Q: What does r2SCAN+rVV10 give for the (110) surface of AsS3 (space group P4132)?
A: The surface energy is 0.07 J/m².

Task: estimate the DFT-r2SCAN result for OsRh2Ir3 (space group Cmmm).
Answer: formation energy -0.02 eV per atom